{"compound": "CoPdSi", "space_group": "#129", "method": "MS1", "D(E) averaged from about 0.4 eV below to about 0.4 eV above EF [states/eV per atom]": 0.734}
{"compound": "RbNaPtAs2", "space_group": "#15", "system": "neutral lithium interstitial (Li_i), 30-atom cell, from the pure elements", "method": "vdW-DF", "remark": "doubtful: it includes the strain energy of another functional's geometry", "defect formation enthalpy ΔHf [eV]": 0.71}